When FeNi9Ga2 (P4/mmm, no. 123) is calculated with DFT (r2SCAN), the atomic volume is 11.0 Å3/atom.
When Ag2CdGeTeSe3 (Cm, no. 8) is calculated with r²SCAN+rVV10, the atomic volume is 27.3 Å3/atom.
We ran DFT (r2SCAN) on příbramite (CuSbSe2) and found that its atomic volume is 24.1 Å3/atom.
When LiAlS2 (I-42d, no. 122) is calculated with hybrid DFT (HSE06), the atomic volume is 19.8 Å3/atom.
When Ca3GeSi2O9 (P-1, no. 2) is calculated with DFT (r2SCAN), the atomic volume is 13.6 Å3/atom.
We ran DFT (r2SCAN) on TiFe5 (Cmmm) and found that its atomic volume is 12.2 Å3/atom.
We ran DFT (r2SCAN) on Hg2GeSiP4 (I-4, no. 82) and found that its atomic volume is 21.8 Å3/atom.
We ran r²SCAN+U on Ca2CoTaO6 (P21/c) and found that its atomic volume is 11.0 Å3/atom.
When Mg8Ge7CAs12P4 (P1, no. 1) is calculated with r²SCANh, the atomic volume is 22.9 Å3/atom.
We ran DFT (r2SCAN) on Na6Sr18ScRu5O36 (P-3) and found that its atomic volume is 14.1 Å3/atom.
When As2Te2S (R-3m, no. 166) is calculated with HSE06+D3, the atomic volume is 23.6 Å3/atom.
When CrAl6 (Cmcm, no. 63) is calculated with revTPSS, the atomic volume is 15.5 Å3/atom.